Computed values

Nb2Zr3O10 (space group C2/m)
functional: r²SCAN
remark: doubtful: the average over energy may be far from the value at the Fermi level itself, and can even change the other way
near-Fermi-level density of states (DOS, window half-width ≈ 0.4 eV): 0.485 states/eV per atom

Be5CdSb4 (space group P-42m)
functional: PBEsol
density: 5.200 g/cm^3
average nearest-neighbor distance ⟨dNN⟩: 2.496 Å
unit-cell parameter a: 6.092 Å
unit-cell edge length c: 5.546 Å
mean first-shell distance at the Be site: 2.640 Å

CrTi2N3 (space group C2/c)
functional: PBEsol
enthalpy of formation: -1.45 eV per atom

GaReZn4 (space group F-43m)
functional: PBE
calculated band gap Eg: 0.00 eV

GdFePt (space group Imma)
functional: r²SCAN
total magnetic moment per atom: 3.21 μB/atom

fluorite-type CuAl2 (space group Fm-3m), I4/mmm symmetry prior to optimization
functional: PBEsol
near-Fermi-level density of states (DOS, window half-width ≈ 0.2 eV): 0.281 states/eV per atom
avg. Fermi velocity vF: 11.49 10⁵ m/s
energy difference ΔE with respect to the Fm-3m phase: -0.91 meV per atom

NiMnP2 (space group P-3m1)
functional: PBE
enthalpy of formation: -0.48 eV per atom

ZnPb6Se7 (space group R-3m)
functional: PBEsol
volume per atom: 26.8 Å³/atom

IrLi (space group P-6m2)
functional: SCAN
enthalpy of formation: -0.31 eV per atom

Al4Ga2AsPSb4 (space group P3m1), (0001) in-plane biaxial strain of -0.8%
functional: PBE
remark: doubtful: the gap is so narrow that the bands may be crossed or inverted
calculated band gap Eg: 0.10 eV

Ga2Cu3Ti3B (space group Amm2)
functional: PBEsol
near-Fermi-level density of states (DOS, window half-width ≈ 0.2 eV): 0.691 states/eV per atom

InGa4YN6 (space group P3m1)
functional: MACE-MPA-0 (machine-learned potential)
enthalpy of formation: -0.48 eV per atom